WC run on Y2Zn2Al [P4/mbm], (100) facet, 6.9 Å thick film (remark: doubtful: it includes the strain energy of another functional's geometry) finished: surface energy per unit area = 1.51 J/m2
DSH run on spinel Ni2GeO4 finished: calculated largest energy gap near the Fermi level = 4.367 eV, calculated E_LUMO − E_HOMO = 4.367 eV, largest local spin magnetic moment μ_spin = 1.827 Bohr magnetons; vs experimental value: ordered moment 2.2 μB (spinel, for Ni, neutron diffraction)
PBEsol run on RbZnI3 [C2/m], (001) facet, 5.8 Å thick film finished: ionization potential = 5.90 eV
r2SCAN run on B1 BaO, Zr replacing Ba, 1 in every 16 substituted finished: a-axis lattice constant = 5.461 Å, avg. dopant–NN distance (6 neighbors) = 2.189 Å, per-atom volume change ΔV/V0 = -4.357 %